| Compound | Space group | Method | Computed band gap [eV] |
|---|---|---|---|
| Mg5S4Te | R3m | HSE06 | 2.0 |